Simulation summary

compound, symmetry, method, volume [Å3/atom]
TbCoGe, Pnma, PBE, 17.6